{"compound": "LaAu", "space_group": "Cmcm", "method": "r2SCAN", "V/N [Å³ per atom]": 27.7}
{"compound": "tetragonal Bi2Te", "space_group": "I4_1/amd, tetragonal", "method": "r²SCAN+rVV10", "Bi 6s contribution to N(E_F) in states per eV per Bi atom": 0.030, "Bi 6p contribution to N(E_F) in states per eV per Bi atom": 0.29, "Te 5s contribution to N(E_F) in states per eV per Te atom": 0.006, "Te 5p contribution to N(E_F) in states per eV per Te atom": 0.21}
{"compound": "anti-CdCl2-type cesium oxide", "method": "r²SCAN+rVV10", "calculated band gap [eV]": 1.57, "experimental value": "band gap = 2.1 eV (n-type, approximate)"}
{"compound": "orthorhombic CuMg3Sn2S8", "space_group": "Imm2, orthorhombic", "method": "r2SCAN", "plasma frequency ω_p [eV]": 1.21, "rms band velocity at the Fermi level [×10⁵ m/s]": 1.82, "interconnect figure of merit ρλ [×10⁻¹⁶ Ω m²]": 65.7, "ω_p,min [eV]": 1.16, "maximum plasma energy ħω_p [eV]": 1.26, "ρ_0λ along the best axis [×10⁻¹⁶ Ω m²]": 60.9}
{"compound": "orthorhombic CaCuP2", "space_group": "Cmcm, orthorhombic", "method": "r2SCAN", "interband part of Im ε(ω) at a photon energy of 0.5 eV": 23, "interband part of Im ε(ω) at a photon energy of 0.75 eV": 11, "interband part of Im ε(ω) at a photon energy of 1 eV": 7.7, "interband part of Im ε(ω) at a photon energy of 1.25 eV": 5.6, "interband part of Im ε(ω) at a photon energy of 1.5 eV": 5.0, "interband part of Im ε(ω) at a photon energy of 2 eV": 6.1}
{"compound": "Cu2Sb-type MnAlGe", "space_group": "P4/nmm", "method": "r2SCAN", "unscreened intraband plasma energy [eV]": 3.63, "energy of the lowest plasmon mode [eV]": 18.27, "solar absorptance at zero transmittance [%]": 50, "daylight transmittance of a 10 nm film [%]": 25, "hyperbolic window width [eV]": 0.00, "mean interband ε″ (800–2500 nm)": 21}
{"compound": "orthorhombic BiSc2SbO8", "space_group": "Cmmm, orthorhombic", "method": "r2SCAN", "elastic constant C44 [GPa]": 76.3, "elastic constant C55 [GPa]": 111, "elastic constant C66 [GPa]": 35.3}
{"compound": "Y4Sn2Ge", "space_group": "C2/m", "method": "HSE06", "calculated band gap [eV]": 0.00}